DFT results

1. SnGe₅ (P2₁), neutral Ge self-interstitial (Geᵢ), 24-atom supercell: HSE06 calculated ε(lowest unoccupied) − ε(highest occupied) 0.000 eV
2. Tl₂CdSnCl₆ (R3), In incorporated on the Sn sublattice (In_Sn), 1-in-4 replacement: PBEsol calculated ε(lowest unoccupied) − ε(highest occupied) 0.000 eV
3. Ba2BiTaO6 (R-3), C substituting for O, 1 in 18: r2SCAN+rVV10 calculated ε(lowest unoccupied) − ε(highest occupied) 0.742 eV
4. In5Ga2PSb6 (Cm), neutral Ga-on-In antisite (site 1 of 5), 42-atom cell: r2SCANh calculated ε(lowest unoccupied) − ε(highest occupied) 0.179 eV
5. chalcopyrite silver aluminium selenide, Ta incorporated on the Al sublattice (Ta_Al), 1-in-8 replacement: PBE0 calculated ε(lowest unoccupied) − ε(highest occupied) 1.258 eV, total magnetization of the cell 2 μ_B, largest single-site spin moment (m_max) 1.220 μ_B
6. Hf₂Zr₂S₅Se₃ (P3m1), neutral interstitial Li (Liᵢ), 36-atom supercell: r2SCAN+D3(BJ) calculated ε(lowest unoccupied) − ε(highest occupied) 0.000 eV
7. ordered Sn₀.₂₅Ge₀.₇₅Te (R3m), neutral antisite Te on the Ge sublattice (Te_Ge), 32-atom supercell: PBEsol calculated ε(lowest unoccupied) − ε(highest occupied) 0.000 eV
8. gallium tantalate (Pnc2), neutral Ta vacancy (V_Ta), 24-atom supercell: DD-r2SCANH calculated ε(lowest unoccupied) − ε(highest occupied) 0.000 eV, total magnetization of the cell 5 μ_B, largest single-site spin moment (m_max) 0.923 μ_B
9. Li₂Sb (P6̄2c), Ge incorporated on the Sb sublattice (Ge_Sb) (11-fold site), 1-in-12 replacement: r2SCAN calculated ε(lowest unoccupied) − ε(highest occupied) 0.000 eV
10. HfO2 (P42/nmc), Fe substituting for Hf, 6.25% Fe: PBEsol calculated ε(lowest unoccupied) − ε(highest occupied) 0.896 eV
11. potassium germanium trichloride (P2₁/m), Sb incorporated on the Ge sublattice (Sb_Ge), 1-in-6 replacement: B3LYP calculated ε(lowest unoccupied) − ε(highest occupied) 1.787 eV, total magnetization of the cell 1 μ_B, largest single-site spin moment (m_max) 0.267 μ_B
12. W₉Mo₂Si₁₆ (P1), dopants far apart: WC calculated ε(lowest unoccupied) − ε(highest occupied) 0.000 eV